Calculated properties

Q: What does PBEsol give for Al substituting for Ga in Mg2RuGa3 (space group R-3m) (1 in 12)?
A: The DOS near EF (about ±0.4 eV) is 0.397 states/eV per atom.

Q: What does PBEsol give for La3YBi4 (space group Cmmm)?
A: The DOS near EF (about ±0.4 eV) is 0.198 states/eV per atom.

Q: What does LDA give for a neutral vacancy on the aluminum sublattice in hexagonal AlMg3B8 (space group P6/mmm) (supercell of 48 atoms)?
A: The DOS near EF (about ±0.4 eV) is 0.223 states/eV per atom.

Task: estimate the PBEsol result for a neutral vacancy on the palladium sublattice (12-fold site) in tetragonal SnPd5Y (space group P4/mmm) (supercell of 28 atoms).
Answer: DOS near EF (about ±0.4 eV) 0.226 states/eV per atom

Task: estimate the r2SCAN result for Ba2CaAu (space group P4/mmm).
Answer: DOS near EF (about ±0.4 eV) 0.983 states/eV per atom

Task: estimate the LDA result for Nb2WSi6 (space group C222).
Answer: DOS near EF (about ±0.4 eV) 0.309 states/eV per atom

Task: estimate the SCAN result for S substituting for N in TaNbN2 (space group P-3m1) (25% S).
Answer: DOS near EF (about ±0.4 eV) 0.408 states/eV per atom

Q: What does r2SCAN give for a ruthenium dopant on an aluminum site (site 1 of 3) in hexagonal Al5W (space group P6322) (1 out of 40)?
A: The DOS near EF (about ±0.4 eV) is 0.281 states/eV per atom.